Simulation summary

Crystal, Symmetry, Case, Theory, Result, measured
cubic perovskite LiO3Ta, -, -, DFT-PBEsol, lowest optical phonon at the zone centre (negative if imaginary) -222.0 cm⁻¹; mean electronic relative permittivity 5.319; long-wavelength refractive index (mean over directions) 2.306; birefringence (extraordinary less ordinary index) 0.000, "LiO3Ta (R3c): electronic permittivity = 4.73 (single crystal, at 500 nm, in the basal plane, square of index near 500 nm, not long-wavelength limit), size of the birefringence = 0.002 (stoichiometric, negative sign); LiO3Ta (trigonal, R3c): refractive index = 2.176 (at 633 nm)"
CGa2O, P3m1, "-1.5% uniaxial strain along [11-20], other dimensions held", DFT-PBEsol, mean distance to the nearest neighbour 1.958 Å; shortest distance from O to its first shell of neighbours 2.028 Å; longest distance from O to its first shell of neighbours 2.105 Å, -